Simulation summary

- Fm-3m CsF(100) on Fm-3m SrS(100), fit 2: r2SCAN+rVV10 ideal work of separation 0.295 J/m², minimum interfacial distance 2.46 Å, dipole-induced potential shift at the interface -1.38 eV
- VH2(111) (Fm-3m)/Li3As(10-10) (P6_3/mmc) interface: r2SCAN+rVV10 (remark: this method failed a lab check: work of separation) ideal work of separation 0.567 J/m²
- P42/mnm TiO2(100) on P-31m BaSb2O6(11-20): r2SCAN+rVV10 ideal work of separation 0.970 J/m², minimum interfacial distance 1.95 Å, dipole-induced potential shift at the interface 1.49 eV
- β-gallia-structured Ga2O3(100)/W(110) interface: r2SCAN+rVV10 (remark: this method failed a lab check: a work of adhesion's change between two substrates) ideal work of separation 1.90 J/m², work of adhesion Wad (at most 2γ_metal) 1.90 J/m², wetting angle 121 deg
- P42/mnm ZnSb2O6(100) on Fm-3m PbTe(100): r2SCAN+rVV10 ideal work of separation 0.724 J/m², minimum interfacial distance 2.37 Å, dipole-induced potential shift at the interface 1.50 eV
- Pnma YF3(010) on Fd-3m C(110): r2SCAN+rVV10 ideal work of separation 0.325 J/m², minimum interfacial distance 2.68 Å, dipole-induced potential shift at the interface 0.0427 eV
- NaF(100) (Fm-3m)/MgTa2O6(100) (P4_2/mnm) interface: r2SCAN+rVV10 ideal work of separation 0.505 J/m², minimum interfacial distance 2.01 Å, dipole-induced potential shift at the interface -2.42 eV
- CaF2(110) (Fm-3m)/MgSe2(110) (Pa-3) interface: r2SCAN+rVV10 ideal work of separation 0.728 J/m², minimum interfacial distance 1.90 Å, dipole-induced potential shift at the interface -2.67 eV
- Fm-3m Mg2Ge(111) on I4/mmm CaO2(001): r2SCAN+rVV10 ideal work of separation 4.60 J/m², minimum interfacial distance 1.83 Å, dipole-induced potential shift at the interface 0.469 eV
- Au(111) (Fm-3m)/ScGe2(021) (Cmcm) interface: r2SCAN+rVV10 ideal work of separation 2.08 J/m², minimum interfacial distance 2.47 Å, contact potential difference (CPD) 0.656 eV
- Al(111) (Fm-3m)/InF3(0001) (R-3c) interface: r2SCAN+rVV10 (remark: this method failed a lab check: work of separation) ideal work of separation 1.00 J/m²
- P-3m1 SnS2(0001) on P42/nmc ZrO2(101): r2SCAN+rVV10 ideal work of separation 0.471 J/m², minimum interfacial distance 3.03 Å, dipole-induced potential shift at the interface -0.579 eV
- BaSiF6(11-20) (R-3m)/Cs2SnCl6(111) (Fm-3m) interface: r2SCAN+rVV10 ideal work of separation 0.311 J/m², minimum interfacial distance 2.87 Å, dipole-induced potential shift at the interface 0.630 eV
- I-4 ZnIn2Se4(100) on I-42m Cu2CdSnS4(001): r2SCAN+rVV10 ideal work of separation 0.307 J/m², minimum interfacial distance 2.48 Å, dipole-induced potential shift at the interface -0.486 eV
- Hf(0001) on Sr-ended SrHfO3(010) (orthorhombic perovskite structure): r2SCAN+rVV10 (remark: this method failed a lab check: a work of adhesion's change between two substrates) ideal work of separation 1.35 J/m², work of adhesion Wad (at most 2γ_metal) 1.35 J/m², wetting angle 112 deg
- Ca(100) (Fm-3m)/WO3(001) (P4/nmm) interface: r2SCAN+rVV10 (remark: this method failed a lab check: work of separation) ideal work of separation 4.06 J/m²